First-principles data

Calculations on the reaction OMe* + H* → MeOH (ligand's removal by adsorbed hydrogen; following MeOH → OMe* + H*) on uncovered Ru(0001) surface (1.01 nm² cell) with RPBE//r²SCAN+rVV10 (remark: not checked against measurements) yield a reaction energy to the separated products of 0.54 eV, a surface reaction energy excluding product desorption of 0.45 eV and an E_des of the gaseous product of 0.09 eV.

With optB88-vdW//rev-vdW-DF2, we obtain for the reaction TiCpCl2* + AlH3Cl* → TiHCpCl2* + AlH2Cl* on Al-terminated γ-TiAl(110) (remark: this method puts whole depositions too far uphill; a bond is so stretched that an adsorbate may be little more than its pieces) a ΔE of reaction with adsorbates at infinite separation of -0.01 eV.

With rev-vdW-DF2//r²SCAN+rVV10, we obtain for the reaction Mo(NMe2)4 → Mo(NMe2)3* + NMe2* (with further changes of bonds; Mo(NMe2)4 = tetrakis(dimethylamido)molybdenum) on wurtzite-type CoO(0001) surface with a bridging OH coverage of 5.7 nm⁻² (model of the native oxide of Co) (1.40 nm² cell) (remark: not checked against measurements; other bonds change too; this method nearly closes the oxide's gap) an energy change of reaction from isolated reactants to adsorbed products of -2.55 eV.

With optB88-vdW//rev-vdW-DF2, we obtain for the step in which adsorbed TiF4 and adsorbed AlI3 react to give adsorbed AlFI3 and adsorbed TiF3 on Al-terminated Al3Ti(110) (remark: this method puts whole depositions too far uphill) a ΔE of reaction with adsorbates at infinite separation of 1.19 eV.